HoFe6Sn6 (Immm); r²SCAN; total mag. moment w/o 4f contribution 0.00 μB per formula unit
Na2PmPuTe4 (P2/m); r²SCAN+rVV10; total mag. moment w/o 4f contribution 0.00 μB per formula unit
SmFe4Al8 (I4/mmm); r²SCAN; total mag. moment w/o 4f contribution 7.22 μB per formula unit; magnetization excluding 4f moments 0.44 T; percent spin polarization at the Fermi level excluding 4f moments -43
PrNpO2I2 (P4mm); r²SCAN+rVV10; total mag. moment w/o 4f contribution 0.00 μB per formula unit
TbCo9Si2 (I41/amd); r²SCAN; total mag. moment w/o 4f contribution 12.74 μB per formula unit; magnetization excluding 4f moments 1.01 T; percent spin polarization at the Fermi level excluding 4f moments -36
Sm123 (Ba2SmCu3O7) (Pmmm); r²SCAN; total mag. moment w/o 4f contribution 0.00 μB per formula unit
A-site-ordered perovskite DyCu3Mn4O12; r²SCAN+U (remark: 4f levels left out); total mag. moment w/o 4f contribution 10.00 μB per formula unit; magnetization excluding 4f moments 0.61 T; percent spin polarization at the Fermi level excluding 4f moments 100
Dy6Mn23 (Fm-3m); r²SCAN; total mag. moment w/o 4f contribution 34.89 μB per formula unit; magnetization excluding 4f moments 0.79 T; percent spin polarization at the Fermi level excluding 4f moments 82
DyCo12B6 (R-3m); r²SCAN; total mag. moment w/o 4f contribution 9.56 μB per formula unit; magnetization excluding 4f moments 0.60 T; percent spin polarization at the Fermi level excluding 4f moments -30
Pm2MnCl8 (C2/m); r²SCAN+U+rVV10; total mag. moment w/o 4f contribution 5 μB per formula unit; magnetization excluding 4f moments 0.21 T
Tm2Cr2C3 (C2/m); r²SCAN; total mag. moment w/o 4f contribution 0.00 μB per formula unit
Ba2ErCu4O8 (Cmmm); r²SCAN; total mag. moment w/o 4f contribution 0.00 μB per formula unit
Ca3Nd2PuN6 (C2/m); r²SCAN; total mag. moment w/o 4f contribution 2 μB per formula unit; magnetization excluding 4f moments 0.12 T